Computed values

At the r2SCAN level, ZnMn2Se4 [Fd-3m] shows an unscreened free-carrier plasma energy ħω_p of 2.35 eV, a total solar absorptance of an opaque surface of 62 %, a luminous transmittance T_lum for a 10 nm thin film of 64 % and an avg. Im ε_inter for λ from 800 to 2500 nm of 16.